First-principles data

Calculations on a (110) slab of TiIr2In (P4/mmm) (film 8.4 angstroms in thickness) with DFT-r2SCAN yield an average nearest-neighbor distance ⟨d_NN⟩ of 2.639 Å, a slab thickness between the outermost nuclei of 7.066 Å and a shortest interatomic distance d_min of 2.510 Å.
With DFT-r2SCAN, we obtain for a (110) slab of Ag4TeSe5 (I4/m) (film 12.3 angstroms in thickness) an average nearest-neighbor distance ⟨d_NN⟩ of 2.685 Å, a slab thickness between the outermost nuclei of 10.98 Å and a shortest interatomic distance d_min of 2.609 Å.
With DFT-PBEsol, we obtain for a (001) slab of Zn4Ga5Al2 (C2/m) (film 12.1 angstroms in thickness) an average nearest-neighbor distance ⟨d_NN⟩ of 2.678 Å, a slab thickness between the outermost nuclei of 11.82 Å and a shortest interatomic distance d_min of 2.576 Å.
With DFT-r2SCAN, we obtain for a (001) slab of Sr5Ga2 (C2/c) (film 8.1 angstroms in thickness) an average nearest-neighbor distance ⟨d_NN⟩ of 3.200 Å, a slab thickness between the outermost nuclei of 6.769 Å and a shortest interatomic distance d_min of 3.049 Å.
With DFT-r2SCAN, we obtain for a (11-20) slab of InAu2Sb (P-6m2) (film 4.3 angstroms in thickness) an average nearest-neighbor distance ⟨d_NN⟩ of 2.748 Å, a slab thickness between the outermost nuclei of 3.254 Å and a shortest interatomic distance d_min of 2.718 Å.
Calculations on a (100) slab of SrPt2ZnGe (I-4m2) (film 4.3 angstroms in thickness) with DFT-r2SCAN yield an average nearest-neighbor distance ⟨d_NN⟩ of 2.598 Å, a slab thickness between the outermost nuclei of 2.584 Å and a shortest interatomic distance d_min of 2.435 Å.
Calculations on a (11-20) slab of SrAu3 (R-3m) (film 7.0 angstroms in thickness) with DFT-r2SCAN yield an average nearest-neighbor distance ⟨d_NN⟩ of 2.850 Å, a slab thickness between the outermost nuclei of 4.729 Å and a shortest interatomic distance d_min of 2.734 Å.
Calculations on the (110) surface of CsNa2Bi (Fm-3m) (5.7 Å film) with DFT-r2SCAN yield an average nearest-neighbor distance ⟨d_NN⟩ of 3.292 Å, a slab thickness between the outermost nuclei of 4.780 Å and a shortest interatomic distance d_min of 3.143 Å.
With DFT-r2SCAN, we obtain for the (11-20) surface of W2MoSiC4 (P3m1) (4.7 Å film) an average nearest-neighbor distance ⟨d_NN⟩ of 1.912 Å, a slab thickness between the outermost nuclei of 3.626 Å and a shortest interatomic distance d_min of 1.791 Å.
Calculations on a (11-20) slab of Zr2Ni3Sn2 (R3m) (film 6.5 angstroms in thickness) with DFT-r2SCAN yield an average nearest-neighbor distance ⟨d_NN⟩ of 2.595 Å, a slab thickness between the outermost nuclei of 4.627 Å and a shortest interatomic distance d_min of 2.507 Å.
Calculations on a (11-20) slab of TaMo3C2N2 (P-6m2) (film 7.2 angstroms in thickness) with DFT-r2SCAN yield an average nearest-neighbor distance ⟨d_NN⟩ of 2.072 Å, a slab thickness between the outermost nuclei of 5.751 Å and a shortest interatomic distance d_min of 2.001 Å.
Calculations on a (100) slab of Au3In5Sn (Imm2) (film 9.2 angstroms in thickness) with DFT-r2SCAN yield an average nearest-neighbor distance ⟨d_NN⟩ of 2.819 Å, a slab thickness between the outermost nuclei of 7.346 Å and a shortest interatomic distance d_min of 2.760 Å.